Computed values

With PBEsol, we obtain for a neutral aluminum-on-platinum antisite (site 4 of 4) in ordered Pt$_{5}$Ga$_{0.5}$Al$_{0.5}$P (Pmmm) (relative to the pure elements, supercell of 28 atoms) a formation enthalpy of 0.1 eV. With PBEsol, we obtain for neutral nitrogen at an interstitial site in fcc iridium (relative to the pure elements, supercell of 27 atoms) a formation enthalpy of 3.4 eV. With PBE+D3(BJ), we obtain for neutral hydrogen at an interstitial site in Bi$_{2}$SO$_{5}$ (Aem2) (relative to the pure elements, supercell of 32 atoms) a formation enthalpy of 2.3 eV. With BLYP, we obtain for a neutral Si vacancy (next to 1 Ge, 4 Si and 5 W) in W4Ge3Si5 (Amm2) (24-atom cell, from the pure elements) (remark: doubtful: it includes the strain energy of another functional's geometry) a formation enthalpy of 0.9 eV. With PBE, we obtain for a neutral germanium-site vacancy in zinc-blende Si$_{0.5}$Ge$_{0.5}$ (32-site supercell, μ_Ge at the Ge-rich limit) (remark: doubtful: it includes the strain energy of another functional's geometry) a formation enthalpy of 3.5 eV. Calculations on a neutral selenium-site vacancy (next to 3 Mo) in ordered W$_{0.5}$Mo$_{0.5}$Se$_{2}$ (P$\bar{6}$m2) (relative to the pure elements, supercell of 24 atoms) with PET-OMat-S (machine-learned potential) (remark: doubtful: it includes the strain energy of another functional's geometry) yield a formation enthalpy of 2.7 eV. Calculations on a neutral Pd vacancy in FePd (P63/mmc) (36-atom cell, Fe-rich) with PET-OMat-S (machine-learned potential) yield a formation enthalpy of 1.8 eV. With PET-OMat-S+D3(BJ) (machine-learned potential), we obtain for neutral interstitial barium in benitoite-type BaTiSi$_{3}$O$_{9}$ (relative to the pure elements, supercell of 28 atoms) a formation enthalpy of 0.2 eV. Calculations on neutral interstitial chlorine in ordered Ba$_{0.5}$Sr$_{0.5}$Cl$_{2}$ (P4/mmm) (relative to the pure elements, supercell of 24 atoms) with PBEsol yield a formation enthalpy of 1.0 eV. Calculations on a neutral arsenic-on-niobium antisite (next to 2 As and 4 P) in ordered NbAs$_{0.5}$P$_{0.5}$ (Imm2) (relative to the pure elements, supercell of 36 atoms) with r2SCAN+SOC (remark: doubtful: it includes the strain energy of another functional's geometry) yield a formation enthalpy of 4.1 eV. Calculations on a neutral silver-site vacancy (site 1 of 3) in Ag$_{5}$CuSn$_{2}$ (Pmm2) (relative to the pure elements, supercell of 32 atoms) with SevenNet-l3i5 (machine-learned potential) yield a formation enthalpy of 0.2 eV. With MACE-MPA-0 (machine-learned potential), we obtain for a neutral sulfur-on-selenium antisite in ordered SnS$_{0.25}$Se$_{0.25}$Te$_{0.5}$ (P2/m) (-1.5% biaxial strain in the (001) plane of the ordered structure, 32-atom supercell, referenced to the pure elements) a formation enthalpy of 0.1 eV. With revPBE, we obtain for a neutral Si vacancy (site 2 of 4) in GeSi4C (P3m1) (24-atom cell, from the pure elements) (remark: doubtful: it includes the strain energy of another functional's geometry) a formation enthalpy of 2.9 eV. Calculations on neutral fluorine at an interstitial site in HfSiC$_{2}$ (R3m) (relative to the pure elements, supercell of 28 atoms) with r2SCAN yield a formation enthalpy of -1.4 eV. With PBEsol, we obtain for a neutral nitrogen-site vacancy (site 3 of 5) in ordered Ga$_{0.6}$Al$_{0.4}$N (Cm) (relative to the pure elements, supercell of 30 atoms) a formation enthalpy of 4.3 eV. Calculations on neutral interstitial aluminum in ordered InGa$_{0.5}$Al$_{0.5}$O$_{3}$ (P$\bar{6}$m2) (relative to the pure elements, supercell of 30 atoms) with PBE yield a formation enthalpy of 1.4 eV.